CaSn2Sb2 (I4/mmm), at 4 GPa by PBEsol → calculated band gap 0.0 eV
Sr2TiNbO6 (P4/mmm), -1% biaxial strain in the (001) plane by r²SCAN → density of states within about 0.2 eV of the Fermi level 0.198 states/eV per atom
BiLi2SbO6 (No. 83) by PBE → energy of formation -1.3 eV/atom
HfZrN2 (P-6m2), -1.6% biaxial strain in the (0001) plane by LDA (remark: doubtful) → mean Fermi velocity 5.018 10⁵ m/s